DFT results

Calculations on RbCu₂TaS₄ (C2/m, No. 12) with r2SCAN meta-GGA yield a density of 5.02 g/cm^3, a decomposition energy (negative if stable) of 96 meV/atom, a cohesion energy of 4.47 eV/atom and a Fermi-level density of states of 0.17 per eV per atom. Calculations on Sc₄SbS₃ (P6₃/mmc, No. 194) with r2SCAN meta-GGA yield a density of 4.26 g/cm^3, a decomposition energy (negative if stable) of 38 meV/atom, a cohesion energy of 5.28 eV/atom and a Fermi-level density of states of 0.55 per eV per atom. Calculations on Tm₃Ni₆Al₂ (Im-3m, No. 229) with r2SCAN meta-GGA yield a density of 8.99 g/cm^3, a decomposition energy (negative if stable) of -28 meV/atom and a Fermi-level density of states of 0.47 per eV per atom. With r2SCAN meta-GGA, we obtain for YBeAlO₄ (Pnma, No. 62) a density of 4.29 g/cm^3 and a cohesion energy of 6.66 eV/atom. Calculations on SrTmCuS3 (Cmcm) with r2SCAN meta-GGA yield a density of 5.43 g/cm^3. With r2SCAN meta-GGA, we obtain for YZrNi₂ (P2₁/m, No. 11) a density of 6.78 g/cm^3, a decomposition energy (negative if stable) of 7 meV/atom and a Fermi-level density of states of 0.68 per eV per atom. With GGA-PBEsol, we obtain for CeZr₂C₂N (P4/nmm, No. 129) a density of 7.29 g/cm^3, a decomposition energy (negative if stable) of 55 meV/atom and a Fermi-level density of states of 0.49 per eV per atom. Calculations on H2BPO5 (P1) with r2SCAN+rVV10 yield a density of 2.47 g/cm^3, a decomposition energy (negative if stable) of 4 meV/atom and a cohesion energy of 5.23 eV/atom. Calculations on K₂₄Mg₃InI₃₂ (Fm-3m, No. 225) with r2SCAN+rVV10 yield a density of 3.23 g/cm^3, a decomposition energy (negative if stable) of 28 meV/atom and a cohesion energy of 2.82 eV/atom. Calculations on Sr₃Lu₄O₉ (R32, No. 155) with r2SCAN meta-GGA yield a density of 7.50 g/cm^3, a decomposition energy (negative if stable) of 68 meV/atom and a cohesion energy of 6.50 eV/atom. With r2SCAN+rVV10, we obtain for ordered PdTe₁.₅S₀.₅ (P-3m1, No. 164) a density of 7.68 g/cm^3, a decomposition energy (negative if stable) of 74 meV/atom, a cohesion energy of 3.52 eV/atom and a Fermi-level density of states of 0.42 per eV per atom. With r2SCAN meta-GGA, we obtain for MgBAsO5 (P21/c) a density of 4.51 g/cm^3, a decomposition energy (negative if stable) of 84 meV/atom and a cohesion energy of 5.25 eV/atom. Calculations on Re2B2C (P63/mmc) with r2SCAN meta-GGA yield a density of 14.34 g/cm^3, a cohesion energy of 7.26 eV/atom and a Fermi-level density of states of 0.23 per eV per atom. With r2SCAN meta-GGA, we obtain for Sc₄TaN₄ (P3m1, No. 156) a density of 6.25 g/cm^3, a decomposition energy (negative if stable) of 94 meV/atom, a cohesion energy of 6.65 eV/atom and a Fermi-level density of states of 0.16 per eV per atom. Calculations on ZnIn4Al2SiP8 (P2) with r2SCAN+rVV10 yield a density of 3.98 g/cm^3, a decomposition energy (negative if stable) of 24 meV/atom and a cohesion energy of 3.75 eV/atom. With r2SCAN meta-GGA, we obtain for SrGeN₂ (Pbca, No. 61) a density of 5.10 g/cm^3 and a cohesion energy of 4.51 eV/atom.